Compound & Symmetry & Method & Remark & Formation enthalpy [eV per atom] \\
\hline
Pu$_3$Si$_2$ & P4/mbm & DFT-PBEsol & - & -0.53 \\
EuTmCuS$_3$ & Cmcm & PBE+U & - & -1.93 \\
TaPt$_3$S$_3$Se$_5$ & P3m1 & HSE06+D3(BJ) & - & -0.57 \\
TiVMn$_2$S$_8$ & P1 & MACE-MPA-0 (machine-learned potential) & doubtful: it includes the strain energy of another functional's geometry & -0.79 \\
Zr$_2$SiC & P6$_3$/mmc & BEEF-vdW & - & -0.79 \\
MgRh$_2$CoC & P4/mmm & MS-B86bl & - & -0.19 \\
Sr2TiSnO6 & Pmm2 & LAK & doubtful: it includes the strain energy of another functional's geometry & -3.01 \\
Ca2Ag2ZnNi7 & Pm & DFT-PBEsol & - & -0.11 \\